Nb [Im-3m], free-standing 2.05 nm diameter [100] nanowire, 60 atoms per repeat, 300 K, current along the wire, by projection on atomic spheres
functional: r2SCAN meta-GGA
remark: the k-mesh may miscount a channel
fraction of the ballistic conductance carried by undercoordinated atoms: 45.0 %